DFT results

- Σ5 (430)/(100)[001] asymmetric tilt grain boundary in bcc Mo: r2SCAN shortest molybdenum-molybdenum distance 2.46 Å